Crystal, Space group, Functional, Result
AuCs3Te2, Ibam, r2SCAN+rVV10, mass per unit volume 4.55 g/cm³; cohesive energy 2.79 eV atom⁻¹
Cu5NaS3, P6322, r²SCAN, mass per unit volume 4.98 g/cm³; energy relative to competing phases -13 meV/atom; DOS(EF) 0.06 per eV per atom
Al2Se2SiZn, I-4m2, r2SCAN+rVV10, mass per unit volume 3.67 g/cm³; cohesive energy 3.73 eV atom⁻¹
H2Pd2Pt, R3m, PBEsol, mass per unit volume 13.58 g/cm³; DOS(EF) 0.318 per eV per atom